Calculated properties

When MgTaIr2 intermetallic in P4/mmm is calculated with SevenNet-l3i5 (machine-learned potential), the lowest zone-centre optic mode frequency (negative when imaginary) is 83.17 cm^-1. We ran PBEsol on HgAg2GeS2Te2 in C2 (uniaxial strain ∥ [010]: -3%) and found that its lowest zone-centre optic mode frequency (negative when imaginary) is 23.94 cm^-1. When indium arsenide (In3As2) in R-3m is calculated with r²SCAN, the lowest zone-centre optic mode frequency (negative when imaginary) is 58.40 cm^-1. When BaSr3Cd4In4 intermetallic in Pm is calculated with r²SCAN, the lowest zone-centre optic mode frequency (negative when imaginary) is 47.17 cm^-1. We ran PET-OMAD-S (machine-learned potential) on zirconium titanium zinc silicide (Zr3Ti3Zn2Si) in P-62m and found that its lowest zone-centre optic mode frequency (negative when imaginary) is 98.46 cm^-1. We ran SOGGA on CdRb2F2I2 in I4/mmm (biaxially strained by -1.5% in the (001) plane, cell otherwise fixed) and found that its lowest zone-centre optic mode frequency (negative when imaginary) is 37.86 cm^-1, its average high-frequency dielectric constant is 3.519, its directionally averaged long-wavelength refractive index is 1.876 and its signed birefringence (nε − nω) is 0.152. We ran r²SCAN on barium lanthanum ruthenium oxide (Ba2LaRuO6) in R-3 ((0001) plane strained biaxially by +1.5%) (remark: not the ground state) and found that its lowest zone-centre optic mode frequency (negative when imaginary) is 71.67 cm^-1. We ran SevenNet-l3i5 (machine-learned potential) on iron gallium germanide (FeGaGe) in F-43m and found that its lowest zone-centre optic mode frequency (negative when imaginary) is 151.4 cm^-1.